DFT results

P21/c Hf0.5Zr0.5O2 with 12.5% of the cations replaced by Y, charge-balanced by O vacancies at 3.12% site concentration, clamped to the polar phase's (001) plane at +2% biaxial strain, in its own lowest orientation, one quasi-random Hf14Zr14Y4O62 cell / LDA (remark: not checked against measurements) / ΔE relative to the polar Pca2_1 film: -46.9 meV per formula unit
P21/c HfO2 with 6.25% of the cations replaced by Er, charge-balanced by O vacancies at 1.56% site concentration, clamped to the polar phase's (111) plane at -2% biaxial strain, in its own lowest orientation, one quasi-random Hf30Er2O63 cell / HSE06 on r²SCAN+rVV10 geometries (remark: not checked against measurements; the monoclinic phase is strongly distorted) / ΔE relative to the polar Pca2_1 film: -26.6 meV per formula unit
tetragonal P42/nmc HfO2 with Lu substituting 6.25% of the cation sites and charge-compensating vacancies on 1.56% of the O sites, clamped to the polar phase's (111) plane at 0% biaxial strain, in its own lowest orientation, one quasi-random Hf30Lu2O63 cell / LDA (remark: the same calculation in r2SCAN+rVV10 missed its lab check) / ΔE relative to the polar Pca2_1 film: 34.9 meV per formula unit
antipolar orthorhombic (Pbca) ZrO2 with Nd on 6.25% of the cation sites and compensating vacancies on 1.56% of the O sites, clamped to the polar phase's (001) plane at 0% biaxial strain, in its own lowest orientation, one quasi-random Zr30Nd2O63 cell / r2SCAN (remark: not checked against measurements) / ΔE relative to the polar Pca2_1 film: -1.9 meV per formula unit
monoclinic (P21/c) HfO2 with In on 6.25% of the cation sites and compensating vacancies on 1.56% of the O sites, clamped to the polar phase's (001) plane at -2% biaxial strain, in its own lowest orientation, one quasi-random Hf30In2O63 cell / r2SCAN (remark: not checked against measurements) / ΔE relative to the polar Pca2_1 film: -50.3 meV per formula unit
P21/c Hf0.5Zr0.5O2 with 3.12% of the cations replaced by Sr, charge-balanced by O vacancies at 1.56% site concentration, clamped to the polar phase's (001) plane at +1% biaxial strain, in its own lowest orientation, one quasi-random Zr16Hf15SrO63 cell / r2SCAN (remark: not checked against measurements) / ΔE relative to the polar Pca2_1 film: -37.3 meV per formula unit
Ti-doped antipolar orthorhombic Pbca Hf0.5Zr0.5O2 with 12.5% of the cation sites occupied by Ti, clamped to the polar phase's (111) plane at 0% biaxial strain, in its own lowest orientation, one quasi-random Hf14Zr14Ti4O64 cell / PBEsol (remark: not checked against measurements) / ΔE relative to the polar Pca2_1 film: -8.2 meV per formula unit
Sn-doped antipolar orthorhombic Pbca HfO2 with 6.25% of the cation sites occupied by Sn, clamped to the polar phase's (001) plane at +2% biaxial strain, in its own lowest orientation, one quasi-random Hf30Sn2O64 cell / PBEsol (remark: not checked against measurements) / ΔE relative to the polar Pca2_1 film: -18.1 meV per formula unit
polar orthorhombic (Pca21) Hf0.5Zr0.5O2 with Ba on 3.12% of the cation sites and compensating vacancies on 1.56% of the O sites, clamped to the polar phase's (001) plane at 0% biaxial strain, in its own lowest orientation, one quasi-random Zr16Hf15BaO63 cell / r²SCAN+rVV10 (remark: not checked against measurements) / ΔE relative to the polar Pca2_1 film: 0.0 meV per formula unit
antipolar o-ZrO2 (Pbca) with 6.25% La cation substitution compensated by 1.56% vacancies on the O sublattice, clamped to the polar phase's (111) plane at 0% biaxial strain, in its own lowest orientation, one quasi-random Zr30La2O63 cell / HSE06 on r²SCAN+rVV10 geometries (remark: not checked against measurements) / ΔE relative to the polar Pca2_1 film: -0.2 meV per formula unit
tetragonal (P42/nmc) Hf0.5Zr0.5O2 with Y on 6.25% of the cation sites and Ta on 6.25% of the cation sites, clamped to the polar phase's (001) plane at 0% biaxial strain, in its own lowest orientation, one quasi-random Hf14Zr14Y2Ta2O64 cell / HSE06 on r²SCAN+rVV10 geometries (remark: the same calculation in r2SCAN+rVV10 missed its lab check) / ΔE relative to the polar Pca2_1 film: 41.4 meV per formula unit
tetragonal (P42/nmc) ZrO2 with Ti on 12.5% of the cation sites, clamped to the polar phase's (001) plane at -2% biaxial strain, in its own lowest orientation, one quasi-random Zr28Ti4O64 cell / r2SCAN (remark: the same calculation in r2SCAN+rVV10 missed its lab check) / ΔE relative to the polar Pca2_1 film: 12.5 meV per formula unit
tetragonal P42/nmc Hf0.5Zr0.5O2 with Ga substituting 12.5% of the cation sites and charge-compensating vacancies on 3.12% of the O sites, clamped to the polar phase's (001) plane at -2% biaxial strain, in its own lowest orientation, one quasi-random Hf14Zr14Ga4O62 cell / LDA (remark: the same calculation in r2SCAN+rVV10 missed its lab check; the tetragonal cell is distorted, and is tetragonal only on average) / ΔE relative to the polar Pca2_1 film: -54.2 meV per formula unit
HfO2 (polar orthorhombic Pca2₁) doped with Mg on 6.25% of the cation sublattice and charge-balanced by vacancies on 3.12% of O sites, clamped to the polar phase's (111) plane at -2% biaxial strain, in its own lowest orientation, one quasi-random Hf30Mg2O62 cell / HSE06 on r²SCAN+rVV10 geometries (remark: not checked against measurements) / ΔE relative to the polar Pca2_1 film: 0.0 meV per formula unit
antipolar orthorhombic (Pbca) ZrO2 with Be on 3.12% of the cation sites and compensating vacancies on 1.56% of the O sites, clamped to the polar phase's (111) plane at +2% biaxial strain, in its own lowest orientation, one quasi-random Zr31BeO63 cell / r²SCAN+rVV10 (remark: not checked against measurements) / ΔE relative to the polar Pca2_1 film: 15.3 meV per formula unit
HfO2 (polar orthorhombic Pca2₁) doped with La on 6.25% of the cation sublattice and charge-balanced by vacancies on 1.56% of O sites, clamped to the polar phase's (001) plane at +1% biaxial strain, in its own lowest orientation, one quasi-random Hf30La2O63 cell / LDA (remark: not checked against measurements) / ΔE relative to the polar Pca2_1 film: -5.5 meV per formula unit